DFT results

melt-quenched amorphous InGaZnO$_{4}$ (quench rate 270 K/ps), metal atom (of those within 4 Å) whose 1s level changes most at an O vacancy (charge +2) by HSE06 ΔSCF on r²SCAN geometries (remark: not checked against measurements; a learned potential made the glass; without the cell's charged background, about 0.2 eV higher per unit of positive charge; some sites aren't minima in HSE06; some sites include a lasting rearrangement of the glass) => average In 3d binding energy shift for 14 sites occupied by In, with respect to the In average in the defect-free film 0.45 eV, In 3d CLS (min. of 14 In sites, site BE minus average In BE in the defect-free film) 0.02 eV, highest In 3d core-level shift among 14 In sites, relative to the mean In 3d binding energy of the defect-free film 0.88 eV, mean shift in In 3d core-electron binding energy (ΔCEBE) across the 8 sites whose first coordination shell is 5 O, measured from the In average in the defect-free film 0.33 eV
Ti-alloyed polar Pca2₁ Hf$_{0.75}$Zr$_{0.25}$O$_{2}$ with Ti on 6.25% of cation sites, stress-free, one Hf$_{23}$Zr$_{7}$Ti$_{2}$O$_{64}$ SQS, monodomain, 1 = long axis, 3 = polarization direction with fluorite as the nonpolar reference by HSE (remark: not checked against measurements) => elastic constant C$_{44}$ 91 GPa, elastic constant C$_{55}$ 73 GPa, elastic constant C$_{66}$ 123 GPa